crystal, space group, theory, theoretical band gap [eV], measured
AgCdVO4, Pnma, HSE, 3.53, -
Cs2ReBr2Cl4, I4/mmm, HSE, 3.06, -
monoclinic AcCeRb₂Se₄, "P2/m, no. 10", HSE, 3.12, -
triclinic Li₄PoO₅, "P1̄, no. 2", HSE, 3.00, -
ZnB2C8N8, P-3m1, HSE, 7.33, -
CsICl4, C2/c, r2SCAN+rVV10, 2.63, -
ScPd4Cu, Cmmm, r²SCAN, 0.00, -
rutile-type manganese(II) fluoride, -, GW (G₀W₀@r2SCAN), 6.07, band gap = 9.0 eV (rutile)
triclinic Co₃O₂F₄, "P1̄, no. 2", r2SCAN+U, 0.00, -
C16H14N2O, P21/m, r2SCAN+rVV10, 1.64, -
cubic RuCo₈S₈, "Fm3̄m, no. 225", HSE, 0.27, -
monoclinic SnCrLaCaO₆, "Pc, no. 7", HSE, 3.91, -
Rb2InNpO6, Fm-3m, HSE, 2.79, -
monoclinic PdTe₂ (palladium ditelluride), "C2/m, no. 12", r2SCAN+rVV10, 0.00, "PdTe2 (C6, P-3m1): band gap = 0 eV (a metal, no gap)"
triclinic Rb₄H₄Te₂O₁₀·10H₂O, "P1̄, no. 2", HSE, 5.20, -
Cu2AsTeSe2, Cmc21, HSE, 0.00, -